Calculated properties

| compound | theory | remark | result |
|---|---|---|---|
| ZrAg contact on Si(110) | r2SCAN | - | interfacial energy γ -0.23 J/m2 |
| Sc contact on β-Ga$_2$O$_3$(010) | r2SCAN | - | interfacial energy γ -7.20 J/m2 |
| trigonal Si$_3$N$_4$(10$\bar{1}$0)/face-centered cubic Pd(110) stack | r²SCAN+rVV10 | this method missed its lab check | out-of-plane static dielectric constant of the film material (bulk value) 7.84; bulk electronic dielectric constant of the film material normal to the interface 4.07 |
| bixbyite Ho$_2$O$_3$(110) with a tetragonal CoPt(100) overlayer | r²SCAN+rVV10 with HSE06 band edges | this method failed a lab check: a barrier's change between two metals on one substrate; 4f levels left out | Φ$_{Bn}$ 1.84 eV; Φ$_{Bp}$ 3.70 eV |